Calculated properties

Crystal  Symmetry  Case  Functional  Remark  Result
CH2CH(ads) on CH-precovered Ir(111) with a CH areal density of 7.8 × 10^14 cm⁻²  -  1.03 nm² of surface per periodic cell  r2SCAN+rVV10//rev-vdW-DF2  the same calculation in rev-vdW-DF2 missed its lab check on clean surfaces; an adsorbed state may be short-lived  change in adsorption energy from the clean surface (positive if weaker) 0.43 eV
gaseous MoCl5(AsH3)  -  -  PBE0-D3(BJ)  -  shortest Mo-Cl distance (centre to ligand) 2.217 Å; longest Mo-Cl distance (centre to ligand) 2.310 Å; Mo-As distance (centre to ligand) 2.710 Å; intrinsic atomic orbital charge on the central Mo 1.15 e; Bader charge on the central Mo 2.05 e
amorphous 1:3:6 indium-gallium-zinc oxide  -  Ga atom (bonded to 4 O; 3.76 Å from the defect) at an O vacancy (charge +2; the missing O was bonded to 1 Ga and 3 Zn; nearest metals Zn at 2.1 Å, Zn at 2.4 Å, Ga at 2.5 Å, Ga at 2.9 Å and Zn at 3.2 Å)  LAK on r2SCAN geometries  such values missed their lab check; a learned potential made the glass; the structure isn't a minimum in HSE06; includes a lasting rearrangement of the glass; the sign means little, as η is near 1  quadrupole coupling C_Q of ⁷¹Ga 19.7 MHz
the reaction CH2C(C)O* + O* → CHC(C)O* + OH* on Mo(111)  -  -  r2SCAN+rVV10//rev-vdW-DF2  the same calculation in rev-vdW-DF2 missed its lab check; the barrier may be too low, as DFT didn't follow the whole path  activation barrier from the separately adsorbed reactants 1.30 eV
gas-phase reaction SiCl3 → SiCl2 + Cl  -  -  a collision-limit estimate on ωB97M(2)//PBE0-D3(BJ)  not checked against measurements  log10 of an upper bound on the high-pressure rate constant in s⁻¹ (200 °C) -13.0; log10 of an upper bound on the high-pressure rate constant in s⁻¹ (300 °C) -7.9; log10 of an upper bound on the high-pressure rate constant in s⁻¹ (400 °C) -4.3
amorphous SiO2 with 4.1 OH per nm²  -  reaction O-H* + HfCl4 → O-HfCl3* + HCl at a full inhibitor layer of butyltrihydroxysilane (bound by Si(nBu)(OH)3 + H* → SiC4H11O2* + H2O; 2.8 per nm²), less one molecule per cell,, 1.45 nm² cell  rev-vdW-DF2//r2SCAN+rVV10  not checked against measurements; one patch of a glass that a learned potential made; the slab has a lower form; the top may be a constrained point on the way into the layer  transition-state energy (relative to the separated reactants) -0.83 eV; activation barrier (from the adsorbed state) 0.56 eV; shift of the transition-state energy by the inhibitor (inhibited less uninhibited surface, each at its best site) -0.37 eV
homogeneous gas reaction in which TiI4 and Si2H6 swap ligands to yield TiHI3 and SiH3SiH2I  -  -  ωB97X-D3(BJ)  -  Ti-I distance (reacting bond in the first reactant) 2.49 Å; Ti-I Mayer bond order (reacting bond in the first reactant) 1.33; Hirshfeld charge on the Ti in the first reactant 0.17 e; Si-H distance (reacting bond in the second reactant) 1.49 Å; Si-H Mayer bond order (reacting bond in the second reactant) 0.95; Hirshfeld charge on the Si at the reaction site in the second reactant 0.2 e
surface reaction Hf(NH2)Cl3_ads → Hf(NH)Cl3_ads + H_ads on HfN(100), Hf/N termination  -  -  rev-vdW-DF2  this method puts whole depositions too far uphill; the program warned about an electronic state  reaction energy (each species adsorbed separately) -0.23 eV
gaseous AsBr2  -  name: arsenic dibromide  PBE0-D3(BJ)//ωB97X-D3(BJ)  not checked against measurements; a ground state's spin is unsure  adiabatic electron affinity 1.79 eV; anion vertical detachment energy 1.91 eV
cyclo[C(CH3)(SiH)CHCHCHCH] adsorbed on Si-terminated HfSi(210) (axes b < c < a)  -  -  r2SCAN+rVV10//rev-vdW-DF2  the same calculation in rev-vdW-DF2 missed its lab check  formation energy (against CH4(g), SiH4(g) and H2(g)) 6.06 eV
SrNi2P2  I4/mmm  DFT-r2SCAN optimised crystal structure  HSE06 + Boltzmann transport with a constant mean free path  not checked against measurements  transverse orbital magnetoresistance Δρ/ρ (averaged over three axes, with field times mean free path at 100 T nm) 0.88 %; transverse orbital magnetoresistance Δρ/ρ (averaged over three axes, with field times mean free path at 1000 T nm) 30 %; longitudinal orbital magnetoresistance Δρ/ρ (averaged over three axes, with field times mean free path at 100 T nm) 0.29 %; longitudinal orbital magnetoresistance Δρ/ρ (averaged over three axes, with field times mean free path at 1000 T nm) 10 %
bare α-Al2O3(0001)  -  recoil ejection of Al from the surface, 16.96 eV Al recoil perpendicular to and away from the surface, outermost site, 3 Al–O surface bonds, cell area 1.37 nm², 0 K, one run  r2SCAN molecular dynamics  -  force pulling the Al back (at 51.98 fs) 1.38 eV/Å; force pulling the Al back (at 63.35 fs) 0.85 eV/Å
gas-phase reaction GeH2(OH2) → GeH2 + H2O  -  -  ωB97M-V//PBE0-D3(BJ)  not checked against measurements  bond dissociation enthalpy at 298 K 50.5 kJ/mol; Gibbs energy of reaction at 298 K and 1 bar 17 kJ/mol; Gibbs energy of reaction at 500 K and 1 bar -7 kJ/mol; Gibbs energy of reaction at 700 K and 1 bar -29 kJ/mol
amorphous 1:3:2 indium-gallium-zinc oxide  -  Ga atom (bonded to 5 O at 1.86 to 2.11 Å), defect-free, melt-quenched sample 3  DFT (r2SCAN)  such values missed their lab check; a learned potential made the glass; the sign means little, as η is near 1  quadrupole coupling C_Q of ⁷¹Ga -11.1 MHz; field-gradient asymmetry η 0.91
freestanding (100)-oriented ZrO2 thin film 6 cation layers thick, cut from the ferroelectric orthorhombic Pca2_1 phase  -  ε_biaxial = +1.5%, bare slab, polar axis ∥ [001]  HSE06 on r2SCAN+rVV10 geometries  not checked against measurements; it may have no barrier to the lower form; only metastable; the k-mesh can miss a band edge  electron affinity (from the bulk band edge, mean of both faces) 3.00 eV
perovskite BaZrO3  -  (111) film at +2% biaxial strain, space group R-3c, pseudocubic axes a ≤ b ≤ c, single domain at 0 K and fixed strain  DFT (LDA)  not checked against measurements  permittivity between fields of ±1 MV/cm (normal to the film) 53.8; polarization induced by 1 MV/cm (normal to the film) 4.68 μC/cm²; energy density stored at 1 MV/cm (normal to the film) 2.30 J/cm³
the transition state of the gas-phase reaction Ru(tmm)(CO)2 + Si(NH2)(OSiH3)3 → RuH(NHSi(OSiH3)3)(tmm)(CO)2  -  singlet path; second reactant: a molecular model of an amino group on oxide; surface modeled: silicon oxynitride; tmm: trimethylenemethane  ωB97X-D3(BJ)  -  H-N distance (breaking bond) 1.76 Å; H-N Mayer bond order (breaking bond) 0.13; Ru-H distance (forming bond) 1.59 Å; Ru-H Mayer bond order (forming bond) 0.61; Ru-N distance (forming bond) 2.13 Å; Ru-N Mayer bond order (forming bond) 0.54
otherwise chlorine-covered silicon (001)-(2×1) surface  -  reaction Ge2H6(g) → GeH3* + GeH3* (dissociative adsorption) at the two atoms of one dimer (bare Si and bare Si), cell cross-section 2.36 nm² parallel to the surface  rev-vdW-DF2//r2SCAN+rVV10  r2SCAN+rVV10 missed its lab check on barriers; a lower path may exist  activation barrier (from the adsorbed state) 0.87 eV; transition-state energy (relative to the separated reactants) 0.08 eV; reverse barrier 2.53 eV
hydroxyl-terminated bixbyite In2O3(111) with 3.4 bridging OH groups per square nanometer  -  band of the O-H stretch of OH bonded to two In (one mode per cell) at the reacting site before the step O-H* + SiMe3(NMe2) → O-SiMe3* + HNMe2, cell covering 1.8 square nanometres  rev-vdW-DF2  -  mean length of the stretching bonds 0.973 Å
zinc-blende cadmium(II) telluride  -  hydrogen interstitial, defect charge +1, point group C3v  PBEsol at r2SCAN's lattice  -  bond length H-Te (at the defect, 64-site cell, one k-point) 1.695 Å
amorphous HfO2 with 6.7 OH per nm²  -  reaction [C2H3O2]* + HfCp(NMe2)3 → NMe2* + [C2H3O2]Hf(C5H5)(NMe2)2* (HfCp(NMe2)3 = (cyclopentadienyl)tris(dimethylamido)hafnium) at a full inhibitor layer of acetic acid (bound by AcOH + OH* → C2H3O2* + H2O; 6.7 per nm²), less one molecule per cell,, 1.19 nm² cell, gas at 10 Pa  transition-state theory on HSE06-D3(BJ)//r2SCAN+rVV10  not checked against measurements; one patch of a glass that a learned potential made; with estimated vibrations  log10 of the rate constant of the reaction from the adsorbed state in s⁻¹ (250 °C) -17.4
wurtzite GaN  P63mc  Al on Ga's site next to interstitial H, charge -1, Cs symmetry, local vibrational mode: the 2nd highest of 6  PBEsol at r2SCAN's lattice  -  harmonic wavenumber 1420 cm-1
amorphous InGaZnO4  -  O atom (bonded to 1 In, 1 Ga and 1 Zn; 2.93 Å from the defect) at interstitial H (charge -1; as H on metal; nearest metals Ga at 1.7 Å, Zn at 1.8 Å, Ga at 2.9 Å, Zn at 2.9 Å and Ga at 3.2 Å)  HSE06 on r2SCAN geometries  such values missed their lab check; a learned potential made the glass; usually not the lowest form at this charge  quadrupole coupling C_Q of ¹⁷O 6.00 MHz
gaseous CH2tBu  -  name: neopentyl radical  binary-encounter-Bethe (BEB) theory on Hartree-Fock orbitals with an ωB97M-V threshold  not checked against measurements  electron energy at the peak of the ionization cross section 75 eV
O⁻ formation from gaseous MoO3 by electron-induced ion-pair dissociation, leaving MoO2⁺  -  -  ωB97M-V//ωB97X-D3(BJ)  not checked against measurements  thermochemical threshold energy at 0 K 12.86 eV
ZrGa2  Cmmm  r²SCAN geometry, a < c < b setting  DFT (r2SCAN)  -  product ρλ of resistivity and mean free path (constant mean free path, along a) 14.4 ×10⁻¹⁶ Ω m²; product ρλ of resistivity and mean free path (constant mean free path, along b) 17.6 ×10⁻¹⁶ Ω m²; product ρλ of resistivity and mean free path (constant mean free path, along c) 26.5 ×10⁻¹⁶ Ω m²; product ρλ of resistivity and mean free path (constant mean free path, from the conductivity's mean over directions) 18.3 ×10⁻¹⁶ Ω m²
gas-phase dissociative electron attachment e⁻ + CoCl2(OMe2) → CoCl(OMe2)⁻ (as loosely held pieces) + Cl  -  -  B2GP-PLYP-D3(BJ)//ωB97X-D3(BJ)  not checked against measurements  thermochemical threshold energy at 0 K 3.61 eV
perovskite SrTiO3 with 1 Zr for Ti in 4 formula units  -  (001) film clamped to the lattice of SrVO3, space group P4, pseudocubic axes a ≤ b  DFT (PBEsol)  not checked against measurements; for one orientation of the dopants; omits the quantum motion that keeps real SrTiO3 non-polar; includes local shifts around the defects  mean polar displacement of Ti along a 0.000 Å; mean polar displacement of Ti along b 0.000 Å; mean polar displacement of Ti along c 0.134 Å
neutral C atom interacting with a neutral Na atom in vacuum  -  lowest state found, E(AB) − E(A) − E(B)  scalar-relativistic PBE0  not checked against measurements  interaction energy (0.3 Å apart) 739.2 eV; interaction energy (0.35 Å apart) 523.9 eV; interaction energy (0.4 Å apart) 375.1 eV; interaction energy (0.45 Å apart) 271.6 eV; interaction energy (0.5 Å apart) 199.1 eV; interaction energy (0.6 Å apart) 111.2 eV
clean NiAl(110) slab  -  C atom (in CO; bonded to O, and to Ni of the surface) of reacted Ni(CO)4 (split into C3NiO3 (on Al and Ni) and CO (on Ni)), adsorbed at a surface density of 1.08 × 10¹⁴ per cm²  r2SCAN ΔSCF on r2SCAN+rVV10 geometries  not checked against measurements; other products may be lower  core-level C 1s binding-energy shift (relative to C bonded to O and Ni in gaseous Ni(CO)4, after adding the adsorbate-free surface's work function) -3.01 eV; initial-state part of the C 1s shift (relative to C bonded to O and Ni in gaseous Ni(CO)4, after adding the adsorbate-free surface's work function) 0.20 eV; final-state (screening) part of the C 1s shift (relative to C bonded to O and Ni in gaseous Ni(CO)4, after adding the adsorbate-free surface's work function) -3.21 eV
TiN(111), with a full layer of O in the places of the next N  -  band of the symmetric Ti-O stretch of O bonded to three Ti (mixed with the motion of the slab's own bonds; the 2nd highest in wavenumber of 3 such; 11 modes per cell), 0.9 nm² cell  DFT (PBEsol)  an idealized termination  mean length of the stretching bonds 1.959 Å
gaseous PdO2⁺  -  doublet, cation of: palladium dioxide  ωB97M-V//ωB97X-D3(BJ)  spin-contaminated  electronic energy of the sextet relative to the doublet 0.34 eV